Calculated properties

formula	case	theory	remark	Δ<sub>r</sub>H(298 K) [eV]
reaction Ni(Me-amd)2(g) → Ni(s) + 2 CH3CHNCH3(g) + 2 HCN(g) + H2(g)	Me-amd: N,N'-dimethylacetamidinate	ωB97M-V with measured sublimation enthalpies	this method missed its lab check	1.89